DFT results

Crystal & Case & Method & Remark & ΔE$_{seg}$ from a bulk Ir interstitial site (negative = attractive) [eV] \\
\hline
C at the fcc Ir Σ5 (210)[001] symmetric tilt GB & lowest-energy interstitial site, one solute atom per 0.83 nm² & r2SCAN meta-GGA & this method missed its lab check & -1.70 \\